Calculated properties

MgRh₃Zn₂ (P4/mmm) by DFT-r2SCAN → Zn NQCC (absolute value) 0.417 MHz, highest nuclear quadrupole resonance frequency of zinc 0.125 MHz